Computed values

Compound; System; Functional; Remark; Desorption energy of the etch product [eV]
(111) SrF2; reaction Sr(CH3COO)* + F* → Sr vacancy + SrF(CH3COO)(g) at a top Sr atom (originally bonded to 7 F), surface area of 1.29 nm² per cell; r2SCAN+rVV10; not checked against measurements; 6.20
beta-PbF2 (111); reaction Pb(py)* + 2 F* → Pb vacancy + PbF2(py)(g) (py = pyridine) at a top Pb atom (originally bonded to 7 F), surface area of 1.35 nm² per cell; RPBE//r2SCAN+rVV10; "not checked against measurements; the vacancy's form may be peculiar to r2SCAN+rVV10"; 2.22
pristine MgO(100) surface; reaction Mg(SCH3)2* + 2 H* (on O) → Mg vacancy holding 2 H + Mg(SCH3)2(g) at a top Mg atom (originally bonded to 5 O), surface area of 1.41 nm² per cell; ωB97M-V//r2SCAN+rVV10; "not checked against measurements; a state may be metastable"; 3.53
α-AlF3(01-12), six-coordinated site; reaction Al(HCOO)* + 2 F* → Al vacancy + AlF2(HCOO)(g) at a top Al atom (originally bonded to 6 F), surface area of 1.92 nm² per cell; ωB97M-V//r2SCAN+rVV10; not checked against measurements; 6.32
fluorinated rutile SnO2 (110) facet with 9.3 × 10¹⁴ F atoms/cm²; reaction Sn(Me2amd)2* + 2 F* → Sn vacancy + SnF2(Me2amd)2(g) (Me2amd = N,N'-dimethylacetamidinate) at a top Sn atom (originally bonded to 5 O and 1 F), surface area of 1.29 nm² per cell; HSE06-D3(BJ)//r2SCAN+rVV10; "not checked against measurements; a state may be metastable; sensitive to the slab's thickness"; 4.53
(10-14) MnCl2; reaction Mn(Me2amd)2* → Mn vacancy + Mn(Me2amd)2(g) (Me2amd = N,N'-dimethylacetamidinate) at a top Mn atom (originally bonded to 5 Cl), surface area of 1.58 nm² per cell; HSE06-D3(BJ)//r2SCAN+rVV10; not checked against measurements; 2.98
HfF4(-111); reaction HfH* + 3 F* → Hf vacancy + HfHF3(g) at a top Hf atom (originally bonded to 6 F), 1.78 nm² cell; HSE06-D3(BJ)//r2SCAN+rVV10; not checked against measurements; 2.91
fluorinated monoclinic ZrO2(-111), with 18.0 F per nm²; "reaction Zr(DME)* + 4 F* → Zr vacancy + ZrF4(DME)(g) (DME = 1,2-dimethoxyethane) at a top Zr atom (originally bonded to 6 F; already out on the surface, 6.4 Å from its lattice site), in a rebuilt form of the surface, 1.33 nm² cell"; RPBE//r2SCAN+rVV10; "not checked against measurements; includes a rearrangement of the surface; the surface has many rebuilt forms, and lower ones may exist; the surface is metastable, as it has a lower form"; 0.27